## GaN (P63mc) at a doping level of 2.7×10²¹ cm⁻³ (6.25% substitution of N by Sn), neutral dopants on a regular lattice, r2SCAN cell of the dopant-free crystal, SOC off
LAK on r2SCAN geometries results
remark: not checked against measurements
fraction of the conduction band edge state on tin: 0.8 %
Ec(minority spin) − Ec(majority spin): 0.021 eV

## bare (0001)-oriented β-Si3N4 surface, C atom (in C2H5; bonded to 3 H and C; one of 3 alike) of reacted AlEt3 (split into Al (on N) and 3 × C2H5 (on Si)), surface coverage 0.67 nm⁻²
HSE06 ΔSCF on r2SCAN+rVV10 geometries results
remark: its lab check passed, but had no case like this; the surface is metastable, as it has a lower form; other products may be lower
EB(C 1s) (adsorbate-free surface E_vac = 0, calibrated to one experimental line): 289.76 eV

## the reaction Si3H8* → SiH3SiHSiH3* + H* on Si-terminated IrSi(011) (axes b < a < c) precovered with 5.1 F per nm², 1.57 nm² cell
harmonic transition-state theory on optB88-vdW//rev-vdW-DF2 results
remark: the same calculation in rev-vdW-DF2 missed its lab check on clean surfaces' barriers; an adsorbed state may be short-lived; it may split as it lands; the saddle is mainly another motion than the bond's breaking
lg(k_fwd/s⁻¹) at 200 °C: 11.5
lg(k_fwd/s⁻¹) at 300 °C: 11.6
lg(k_fwd/s⁻¹) at 400 °C: 11.8

## reaction Ti(cyclo[CCHCHCHCHCH])(C6H6)* → Ti(C6H6)* + cyclo[CCHCHCHCHCH]* on Si-terminated TiSi(210) (axes b < c < a)
RPBE//rev-vdW-DF2 results
remark: this method puts whole depositions too far uphill; an adsorbate's ring lies on the surface, and has nearly left its metal
ΔrE for separately adsorbed species: -0.43 eV

## ZnO, silicon-copper pair (Si_Zn–Cu_Zn), charge +2, spin 1/2, about C1 symmetry, nucleus: O with 1 Si at 1.64 Å and 2 Zn at 2.07 to 2.09 Å, 2.51 Å from the atom with the most spin
r2SCAN on HSE06 geometries results
CQ(¹⁷O): -2.94 MHz
Voronoi atomic spin population ρ: -0.002 electrons

## breaking of the Si-N bond by OH⁻(aq) in SiN_x modeled as the cluster SiF3-NHSiH3, second alternative to the lowest reaction path found, via an associative mechanism, 6 extra explicit waters, c(etchant) = 1 mol/L
r2SCAN-D4/SMD//B3LYP-D4 results
remark: this method missed its lab check; ωB97M-V's Si-N barriers are far below those from measured etch rates
maximum Gibbs energy rise from the reactants or any minimum to a later transition state at 25 °C: 55.7 kJ/mol

## self-supporting (101)-cut sheet of tetragonal anatase (I41/amd) TiO2 made up of 6 layers of cations, 2×1 lateral cell (39 Å²), no adsorbates, 1 substitutional Y at Ti sites and 1 H_i, dopants in cation layer 1 from the surface
r2SCAN+rVV10 results
remark: not checked against measurements
average bond-vector change from doping in cation layer 1, counting from the doped side: 0.26 Å
average bond-vector change from doping in cation layer 2, counting from the doped side: 0.07 Å
average bond-vector change from doping in cation layer 3, counting from the doped side: 0.03 Å
average bond-vector change from doping in cation layer 4, counting from the doped side: 0.01 Å
average bond-vector change from doping in cation layer 5, counting from the doped side: 0.01 Å
average bond-vector change from doping in cation layer 6, counting from the doped side: 0.01 Å

## hydroxylated monoclinic HfO2(-111), with 2.3 terminal OH and 2.3 bridging OH per nm², band of the O-H stretch of hydrogen-bonded OH bonded to two Hf (the lower in wavenumber of 2 such; one mode per cell) at the reacting site after the step O-H* + O-Hf(OH)3* → (O)2Hf(OH)2* + H2O (earlier: HfCl4 binds at O-H and loses Cl as HCl, then H2O replaces the grafted group's Cl with OH, releasing HCl (three times)), 1.3 nm² cell
DFT (PBEsol) results
remark: the product may have lower forms
average bond length for the stretching mode: 1.031 Å

## an O vacancy near the interface of amorphous SiO2 on amorphous InGaZnO4 (model 2), 6.6 Å into the amorphous InGaZnO4 from interface 1
TASK results
remark: one site in one model; one charge is only metastable; the defect moves or rebonds away from this site; a lower structure may be missing; the same calculation in HSE06 missed its lab check
E(+2/+1) − EV, with EV of amorphous InGaZnO4: 5.02 eV

## Cl-terminated Si0.5Ge0.5(100)-(2×1) with one Cl per dimer atom, etch step (*Si)SiCl3 + *Ge-Cl → *Si-*Ge + SiCl4(g), where the two that stay were already bonded before the step (SiCl4 leaving, with a neighbour's Cl; once the site has reacted with 2 Cl2), Si site with initial bond lengths Si–Cl 2.05, 2.05, 2.06 Å and Si–Si 2.46 Å, 2.46 Å bond cleaved, 1.22 nm² cell
HSE06-D3(BJ)//r2SCAN+rVV10 results
remark: r2SCAN+rVV10 missed its lab check on desorption; includes a rearrangement after desorption; includes the strain of a crowded layer; may include the relief of strain in an etched pit; one random arrangement of the alloy
E_des of the gaseous product: -0.09 eV

## 3C-SiC (F-43m), bromine incorporated on the carbon sublattice (Br_C), [defect] = 1×10²⁰ cm⁻³, q = +1, ignoring scattering from mobile carriers
r2SCAN + T-matrix and Boltzmann transport results
remark: this method missed its lab check on dopants that give free carriers; the defect's scattering is probably a little low
mean defect scattering rate of 2 THz phonons: 0.77 ns⁻¹
mean defect scattering rate of 3 THz phonons: 9.4 ns⁻¹
mean defect scattering rate of 4 THz phonons: 350 ns⁻¹
mean defect scattering rate of 6 THz phonons: 89 ns⁻¹
mean defect scattering rate of 8 THz phonons: 130 ns⁻¹
mean defect scattering rate of 12 THz phonons: 100 ns⁻¹

## H3PO4-assisted SiF3-NHSi(NH2)3 + H2O reaction (aqueous Si–N cleavage, silicon nitride cluster model), extra explicit waters: 3, etchant: 1 M, mechanism: associative
ωB97M-V/C-PCM//B3LYP-D4 results
remark: this method missed its lab check
Gibbs free energy of the reactant complex relative to the separated reactants at 25 °C: 8.4 kJ/mol
Gibbs free energy of the first transition state (Si-O bond formation) relative to the separated reactants at 25 °C: 17.6 kJ/mol
Gibbs free energy of the first intermediate (adduct) relative to the separated reactants at 25 °C: 9.8 kJ/mol
free energy of the hydrogen-transfer transition state TS2 with respect to the isolated reactants at 25 °C: 12.8 kJ/mol
Gibbs free energy of the second intermediate (adduct) relative to the separated reactants at 25 °C: -35.4 kJ/mol
relative Gibbs energy of the third transition state (hydrogen transfer, 25 °C, separated reactants = 0): -11.6 kJ/mol

## the gas-phase addition RuO4 + H2S → RuO3(OH)(SH)
ωB97M-V on a saddle from the learned potential OrbMol-v2 results
remark: not checked against measurements; DFT didn't confirm this saddle
electronic energy of the singlet transition state relative to the separated reactants: 103.6 kJ/mol

## In-Ga-Zn oxide (amorphous, 2:1:3 metal atomic ratio), In atom (bonded to 6 O; 3.39 Å from the defect) at an O vacancy (charge +2; the missing O was bonded to 2 In and 2 Zn; nearest metals Zn at 1.8 Å, In at 2.6 Å, Zn at 2.6 Å, In at 2.7 Å and In at 3.4 Å)
DFT (r2SCAN) results
remark: not checked against measurements; a learned potential made the glass; includes a lasting rearrangement of the glass; without the cell's charged background, about 0.2 eV higher per unit of positive charge; with the core hole its sign may differ
initial-state contribution to the In 1s binding energy shift from the average over In atoms in the defect-free film: -0.26 eV
initial-state ΔBE(In 1s) vs. the same atom without the defect: -0.08 eV

## cubic CaF2, hydrogen at an interstitial site (H_i), spin-polarized, total moment 0 μB at charge state +1 and 1 μB at charge state 0
DD-r2SCAN results
remark: one charge is never the lowest (negative U); one vibration describes it poorly; other motions may carry the capture; the carrier changes its orbital on the way; from an extrapolated curve; such barriers missed their lab check, and real ones can be far lower
nonradiative hole capture barrier in the Marcus approximation, charge state 0 before capture: 0.07 eV

## the product complex of the gas-phase silylation IrCl3 + SiH2Cl2 → Ir(SiHCl2)Cl2 + HCl, triplet
ωB97M-V//ωB97X-D3(BJ) results
remark: not checked against measurements; strong spin-orbit coupling is left out
relative enthalpy at 298 K (vs. separated reactants): -120.6 kJ/mol

## thermal ALD of CoSi on Co/Si-terminated CoSi(100) from CoCp2, then SiH3Cl, doses: 10 Pa for 2 s then 100 Pa for 10 s, with 5 s purges
a mean-field microkinetic model on rev-vdW-DF2 (worse than guessing on published processes) results
remark: this model missed its lab check; growth from the precursor alone may be false; the model has no sink for the precursor's carbon, so any that stays limits growth; some by-products' volatility is assumed; no growth of CoSi, with solid SiC favoured; that may be false, as this functional puts deposition too far uphill
net Co growth per cycle at 200 °C: 0.00 atoms/nm²
net Si growth per cycle at 200 °C: 0.00 atoms/nm²
net Co growth per cycle at 400 °C: 0.035 atoms/nm²
net Si growth per cycle at 400 °C: 0.069 atoms/nm²

## F_i in low-density a-InGaZnO4 (ρ = 5.24 g/cm³)
hybrid DFT (HSE06) results
remark: a learned potential made the glass; not checked against measurements; a lower hop is often missed; one hop doesn't show how mobile it is
standard deviation across sites of the lowest single-hop activation energy of F, charge -1: 0.49 eV

## CH2NH2* → CH2* + NH2* on Co/Si-terminated CoSi2(110)
harmonic transition-state theory on rev-vdW-DF2 results
remark: this method missed its lab check on barriers
lg(k_fwd/s⁻¹) at 200 °C: 3.6
lg(k_fwd/s⁻¹) at 300 °C: 5.3
lg(k_fwd/s⁻¹) at 400 °C: 6.6
common logarithm of the rate constant of the back reaction in s⁻¹ per site, at 300 °C and unit coverages: -3.1

## amorphous In-Ga-Zn oxide (In:Ga:Zn = 3:2:1), In atom (with a share of the trapped electrons; neighbours O at 2.11, 2.17, 2.20 and 2.31 Å; nearest metal Ga at 2.64 Å; 1.86 Å from the defect) at an O vacancy with one H 2.9 Å away (charge -1; as H on metal; the missing O was bonded to 1 In, 1 Ga and 2 Zn; the metals nearest to the vacant site are Ga at 1.7 Å, In at 1.9 Å, Zn at 2.2 Å, Zn at 2.3 Å and In at 3.6 Å)
DFT (r2SCAN) results
remark: a learned potential made the glass; it may ionize in a larger cell; metals trap two of the electrons, and in HSE06 such forms are almost never as stable as charge +1
number of s electrons gained within the atom's sphere on introducing the defect: 0.10

## C on Si's site near the interface of SiO2 on 4H-SiC(1-100), 0.3 Å into the 4H-SiC from interface 2, at a site bonded to 3 C + 1 O
hybrid DFT (HSE06) results
remark: one site in one model; one charge is only metastable; this method missed its lab check; includes rebonding
optical charge-transition level from charge -1 to 0, relative to the 4H-SiC VBM: 1.76 eV
E_rel (q: -1 → 0, after the vertical transition): 1.83 eV
ΔQ = (Σ mi ΔR_i²)^½ between charge states 0 and -1: 6.8 amu^½ Å

## *BH3 → *BH2 + *H on Ru(0001) predosed with oxygen to 11.8 atoms nm⁻², 1.02 nm² of surface per periodic cell
r2SCAN+rVV10//rev-vdW-DF2 results
remark: not checked against measurements
ΔrE for separately adsorbed species: -0.05 eV

## RhSi (P213), B20 structure, in tension along [100], other stresses relaxed
DFT (r2SCAN) results
transverse strain ε⊥ orthogonal to [010] and the load under an applied tensile strain of 6.2%: -1.9 %
transverse strain ε⊥ orthogonal to [010] and the load under an applied tensile strain of 7.5%: -2.1 %

## W (Im-3m), ordered alloy with Se on 1 of 16 W sites, neutral W15Se cell of symmetry Pm-3m, in tension along [100], other stresses relaxed
RPBE results
remark: not checked against measurements; earlier instabilities weren't tested
ideal tensile strength (first maximum of the true stress): 22.9 GPa
ε_eng at peak tensile stress: 14 %
ideal tensile strength change (σ_alloy − σ_host)/σ_host: -16.4 %